DFT results

* intermetallic Sr₃Pt₃Cu (No. 12): r2SCAN occupation n_5d per Pt atom 9.5, normalized first moment of the occupied Pt 5d projected density of states about E_F -2.62 eV, occupation n_3d per Cu atom 9.8, normalized first moment of the occupied Cu 3d projected density of states about E_F -2.74 eV
* Na2ZrSi4O11·2H2O (P21/c): r2SCAN occupation n_2p per O atom 5.1, barycentre of the filled part of the O 2p band referenced to the valence band edge E_v -2.51 eV
* intermetallic Au₁₀Ga₂Bi (No. 2): r2SCAN occupation n_5d per Au atom 9.7, normalized first moment of the occupied Au 5d projected density of states about E_F -4.41 eV, occupation n_4s per Ga atom 1.3, normalized first moment of the occupied Ga 4s projected density of states about E_F -6.98 eV, occupation n_4p per Ga atom 2.3, normalized first moment of the occupied Ga 4p projected density of states about E_F -4.33 eV
* Mg4Ir2Au (I4/mmm): r2SCAN occupation n_5d per Ir atom 8.7, normalized first moment of the occupied Ir 5d projected density of states about E_F -2.15 eV, occupation n_5d per Au atom 9.8, normalized first moment of the occupied Au 5d projected density of states about E_F -5.60 eV
* C₈H₂₄Br₂N₄ (No. 14): r2SCAN+rVV10 occupation n_4p per Br atom 5.7, barycentre of the filled part of the Br 4p band referenced to the valence band edge E_v -0.59 eV
* intermetallic HfAu₂Zn (No. 225): r2SCAN occupation n_5d per Hf atom 3.4, normalized first moment of the occupied Hf 5d projected density of states about E_F -3.02 eV, occupation n_5d per Au atom 9.6, normalized first moment of the occupied Au 5d projected density of states about E_F -5.34 eV, occupation n_3d per Zn atom 10, normalized first moment of the occupied Zn 3d projected density of states about E_F -7.63 eV
* Sc11Ag4In9 (Cmmm): r2SCAN occupation n_5p per In atom 2.6, normalized first moment of the occupied In 5p projected density of states about E_F -2.60 eV
* RbH₃P₂O₆ (No. 2): r2SCAN occupation n_4p per Rb atom 6.0, barycentre of the filled part of the Rb 4p band referenced to the valence band edge E_v -8.41 eV, occupation n_1s per H atom 0.4, barycentre of the filled part of the H 1s band referenced to the valence band edge E_v -7.74 eV, occupation n_3p per P atom 1.5, barycentre of the filled part of the P 3p band referenced to the valence band edge E_v -5.36 eV